First-principles data

Si(110) bearing one H per top Si atom, following adsorption of 0.8 HCl per nm², removal of one surface atom as SiCl(g), periodic surface cell, 1.25 nm² in area | r2SCAN+rVV10 (remark: not checked against measurements; a rebuilt layer, which a real surface needn't reach; an upper bound) | removal energy (at the easiest site found, with any ligands taken from the surface) 5.74 eV